First-principles data

Compound, Case, Functional, Remark, Result
pristine β-Si3N4(0001), "N atom (bonded to 2 C and Zr) of intact adsorbed Zr(NEtMe)4, areal coverage of 0.67 per square nanometer", r2SCAN+rVV10, "the surface is metastable, as it has a lower form; partly dissociated, with a bond stretched by over 18%", "length of the shortest nitrogen–carbon bond 1.45 Å; N-C bond length (max) 1.46 Å; bond distance R(N–Zr) 2.13 Å; height along the surface normal, measured from the adsorbate-free slab's topmost heavy atom 3.2 Å"
"hydroxylated wurtzite ZnO(10-10), with 3.0 terminal OH, 3.0 bridging OH and 3.0 H2O per nm²", "N atom (in C8H25HfN4; bonded to 2 C and Hf; one of 3 alike) of reacted Hf(NMe2)4 (turned into C8H25HfN4 (with H from the slab, on O)), coverage 0.75 per nm²", r2SCAN+rVV10, other products may be lower, "length of the shortest nitrogen–carbon bond 1.44 Å; N-C bond length (max) 1.45 Å; bond distance R(N–Hf) 2.04 Å; height along the surface normal, measured from the adsorbate-free slab's topmost heavy atom 2.9 Å"
clean Mo(110) surface, "N atom (bonded to 2 C and Mo, and to Mo of the surface; one of 3 alike) of intact adsorbed Mo(NMe2)4, areal coverage of 0.89 per square nanometer", r2SCAN+rVV10, "partly dissociated, with a bond stretched by over 18%", "length of the shortest nitrogen–carbon bond 1.47 Å; N-C bond length (max) 1.48 Å; bond distance R(N–Mo) 2.35 Å; nitrogen–molybdenum bond distance to the surface 2.17 Å; height along the surface normal, measured from the adsorbate-free slab's topmost heavy atom 2.3 Å"
AlN(10-10) surface with every topmost Al capped by one OH and every topmost N by one H, "N atom (bonded to 2 C and Hf; one of 4 alike) of intact adsorbed Hf(NMe2)4, areal coverage of 1.08 per square nanometer", r2SCAN+rVV10, "the surface is metastable, as it has a lower form; at best metastable, as a reacted form is lower", "length of the shortest nitrogen–carbon bond 1.44 Å; N-C bond length (max) 1.45 Å; bond distance R(N–Hf) 2.06 Å; height along the surface normal, measured from the adsorbate-free slab's topmost heavy atom 2.6 Å"